compound; space group; system; method; calculated band gap [eV]
Co2PtNi2 intermetallic; C2/m, no. 12; (001) slab, 8.1-Å-thick slab; HSEsol; 0.00